DFT results

* CsCoFeO4 (R3): hybrid DFT (HSE06) maximum magnetic moment on an individual atom 3.59 μ_B, net magnetization 0.00 T
* CuPuSn (Pnma, #62): DFT (r2SCAN) heat of formation -0.43 eV atom⁻¹
* kagome iron monostannide (P6/mmm, #191): DFT (PBE) maximum magnetic moment on an individual atom 1.99 μ_B, net magnetization 0.00 T, magnitude of the spin polarisation P at the Fermi energy 0.0 %, ferromagnetic stabilization energy relative to the lowest competing magnetic order -8 meV per magnetic atom [experiment: ordered moment = 1.55 μB (for Fe, 4.2 K)]
* manganese perrhenate (MnRe2O8) (C2/m, #12): r²SCAN+U+rVV10 D_calc 5.78 g/cc, ΔE vs. competing phases -62 meV/atom [experiment: MnRe2O8 (phase not stated): density = 5.12 g/cm³]
* AgCrF3 (C2/c, #15): r²SCAN+U heat of formation -2.08 eV atom⁻¹
* Tl2Cu3O4 (C2/m): r²SCAN+rVV10 mean atomic volume 15.2 Å³ per atom
* FeCl (F-43m), double counting: following, kelvin: 600: PBEsol+DMFT at 600 K, paramagnetic DMFT band gap in the paramagnetic phase 1.9 eV, largest PM-state long-lived site magnetic moment along one axis calculated with DMFT 2.9 μ_B, maximum root-mean-square z component of the instantaneous local moment in DMFT 2.93 μ_B
* stannite copper cadmium germanium sulfide: DFT (PBE) magnetic moment 0.00 μ_B/atom
* Hg2OI (C2/c): r²SCAN+rVV10 heat of formation -0.38 eV atom⁻¹
* I4La3Na (P63mc, #186): r²SCAN+rVV10 mean atomic volume 33.3 Å³ per atom
* Cu2MnO4 (Cmmm, #65): DFT (r2SCAN) mean atomic volume 10.3 Å³ per atom
* carbon oxysulfide (COS) (R3m, #160): r²SCAN+D4 magnetic moment 0.00 μ_B/atom
* Se2VZr (P-3m1, #164): DFT (r2SCAN) mean atomic volume 19.2 Å³ per atom
* K2CaMgP2 (Ibam): HSEsol theoretical Eg (direct) 2.55 eV, D_calc 2.06 g/cc, ΔE vs. competing phases 13 meV/atom
* indium(III) hydroxide (In(OH)3) (R3c, #161), compare: structure: RPBE against the same structure E − E_ref (RPBE, ref: lower-energy structure in the trial report) 35 meV/atom
* C4FeN4Sr (C2/m, #12): DFT (r2SCAN) theoretical Eg (direct) 1.54 eV
* Bi2FeNaS5 (Cccm, #66): DFT (r2SCAN) maximum magnetic moment on an individual atom 3.33 μ_B, net magnetization 0.00 T, ferromagnetic stabilization energy relative to the lowest competing magnetic order -506 meV per magnetic atom
* CuIn3Lu3Pt2 (P-62m, #189): DFT (r2SCAN) bulk modulus K 108 GPa
* AlKSe2 (C2/c, #15): r²SCANh heat of formation -1.39 eV atom⁻¹
* Fe3Th7 (P63mc, #186): DFT (r2SCAN) altermagnetic (AM) stabilisation energy ΔE = min(E_non-AM) − min(EAM) 5.4 meV per magnetic atom, largest altermagnetic splitting between spin-up and spin-down bands 0.11 eV, maximum spin polarization of the current over all directions 0.0 %
* AuBiHgS3 (Cc, #9): hybrid DFT (HSE06) theoretical E_gap 2.09 eV
* BaMnO2 (R-3m, #166): r²SCAN+U heat of formation -2.19 eV atom⁻¹
* In2NaRbTe4 (I422, #97): DFT (r2SCAN) heat of formation -0.81 eV atom⁻¹
* CuKPdS3 (C2/m, #12): DFT (r2SCAN) heat of formation -0.59 eV atom⁻¹
* GeNiZn (I4/mmm, #139): DFT (r2SCAN) bulk modulus K 121 GPa
* chalcostibite copper antimony disulphide: r²SCANh magnetic moment 0.00 μ_B/atom
* BBrMg2N2 (C2/c, #15): r²SCANh magnetic moment 0.00 μ_B/atom
* Na4Hg3Sn (R-3m): DFT (r2SCAN) magnetic moment 0.00 μ_B/atom
* KSc2InS4 (R-3m): r²SCAN+rVV10 mean atomic volume 22.5 Å³ per atom
* lithium tetrahydridoberyllate (Li2BeH4) (R-3, #148), compare: structure: LDA against the same structure LDA energy relative to the lower-energy structure reported for its trial 63 meV/atom
* Hf3ZrN4 (Pm-3m): DFT (r2SCAN) magnetic moment 0.00 μ_B/atom
* CuGaMnS3 (Cm, #8): r²SCAN linear response, Monte Carlo antiferromagnetic ordering temperature T_N from linear-response exchange parameters 42 K